DFT results

Within LDA, CdCl2-type NiCl2 (R-3m) is found to have a net moment of 0.67 μB/atom. Mn3Co3AsP2 (P-62m) was studied in r2SCAN, where its net moment equals 1.07 μB/atom. Within LDA, a (11-20)-oriented FePdSi4 surface (R-3m, rhombohedral) (3.8 Å film) is found to have a net moment of 0.09 μB/atom. The (110) surface of MnCo2Ge (Fm-3m) (6.0 Å film) was studied in PBE, where its net moment equals 1.07 μB/atom.